Calculated properties

| Formula | Symmetry | Theory | Cell volume per atom [Å^3/atom] |
|---|---|---|---|
| KCrAs2O7 | C2 | DFT (PBEsol) | 18 |